Calculated properties

BaScGeH [P-6m2], Cs substituting for Ba, 1 in 8; PW91 (remark: doubtful: it includes the strain energy of another functional's geometry); energy of substitution 1.85 eV
Ta3TiC4 [Pm-3m, cubic], chlorine-for-carbon substitution (next to 6 Ta), 1/16 substitution; r2SCAN+SOC (remark: doubtful: it includes the strain energy of another functional's geometry); energy of substitution 3.39 eV
AlB2P3 [P3m1, trigonal], zinc-for-aluminum substitution, 1/4 substitution; GGA-PBE; energy of substitution 0.29 eV
BeCl2 [C2/c], O substituting for Cl, 1 in 20; r2SCAN+D3(BJ); energy of substitution 1.15 eV
Sc2GaN3 [P-3m1, trigonal], aluminum-for-gallium substitution, 1/4 substitution; PBE+D2 (remark: doubtful: it includes the strain energy of another functional's geometry); energy of substitution -2.15 eV
BiPO5 [Cc], Ge substituting for Bi, 1 in 6; r2SCAN meta-GGA; energy of substitution 1.75 eV
MoB4 (molybdenum tetraboride) [Immm, orthorhombic], cadmium-for-boron substitution, 1/20 substitution; GGA-PBEsol; energy of substitution 4.09 eV
TaMoS3Se [P3m1, trigonal], antimony-for-sulfur substitution (site 1 of 3), 1/12 substitution; r2SCAN+D3(BJ); energy of substitution 2.74 eV
Ga3AsSb2 [Cm, monoclinic], indium-for-gallium substitution (next to 2 As and 2 Sb), 1/15 substitution; PBEsol+D3 (remark: doubtful: it includes the strain energy of another functional's geometry); energy of substitution 0.13 eV
GeSi3 [Pmma, orthorhombic], phosphorus-for-silicon substitution (site 3 of 3), 1/24 substitution; r2SCAN meta-GGA (remark: doubtful); energy of substitution 0.33 eV
B2 NiGa, cadmium-for-gallium substitution, 1/16 substitution; GGA-PBE; energy of substitution 0.74 eV
Ti3AlC2 [P63/mmc], Zr substituting for Ti (3-fold site), 1 in 24; MACE-MPA-0 (machine-learned potential); energy of substitution 0.49 eV
GeSi2C2Sn [P3m1, trigonal], antimony-for-germanium substitution, 1/9 substitution; rVV10 (remark: doubtful: it includes the strain energy of another functional's geometry); energy of substitution 1.63 eV
HfAl3 (hafnium trialuminide) [C2/m, monoclinic], zirconium-for-hafnium substitution, 1/8 substitution; PET-OMAD-S (machine-learned potential); energy of substitution -0.38 eV
RbAu3Se2 [P-3m1, trigonal], antimony-for-selenium substitution, 1/12 substitution; MACE-MPA-0 (machine-learned potential); energy of substitution 0.99 eV
SnSi5C6 [R3, rhombohedral], bismuth-for-tin substitution, 1/4 substitution; revPBE (remark: doubtful: it includes the strain energy of another functional's geometry); energy of substitution 3.26 eV